Calculated properties

HSE06 hybrid DFT predicts that triclinic Zn$_{4}$Sn$_{4}$PNAs$_{6}$ in P1, No. 1 (remark: doubtful: it includes the strain energy of another functional's geometry) has a Zn$_{2}$Sn$_{2}$PAs$_{3}$–Zn$_{2}$Sn$_{2}$NAs$_{3}$ mixing energy (C2 endmembers as reference) of 15.30 meV/atom.